crystal  system  method  remark  result
amorphous In-Ga-O with In:Ga = 2:1  O atom (bonded to 1 In and 2 Ga; 3.93 Å from the defect) at an O vacancy holding two H (charge +2; as one H on metal and a hydroxyl; the missing O was bonded to 2 In and 1 Ga; nearest metals Ga at 1.9 Å, In at 2.2 Å, In at 2.2 Å, In at 3.4 Å and In at 3.7 Å)  DFT (r2SCAN)  not checked against measurements; a learned potential made the glass; without the cell's charged background, about 0.2 eV higher per unit of positive charge; with the core hole its sign may differ  initial-state contribution to the O 1s binding energy shift from the average over O atoms in the defect-free film -0.12 eV; O 1s binding energy shift in the initial-state approximation, relative to the same atom without the defect 0.16 eV
BP (F-43m) with Si on 3.12% of the B sites (1.3×10²¹ cm⁻³)  periodic array of neutral dopants, at the undoped r2SCAN lattice, no spin-orbit coupling  TASK on r²SCAN geometries  the same calculation in HSE06 missed its lab check  EF − EV 1.715 eV; optical effective mass of the conduction electrons 0.394 mₑ; unscreened plasma frequency 2.16 eV